Calculations on Ga₇P₃Sb₄ (space group R3m, rhombohedral) (+2% [0001] uniaxial strain) with GGA-PBEsol yield a volume of 25.1 Å³ per atom.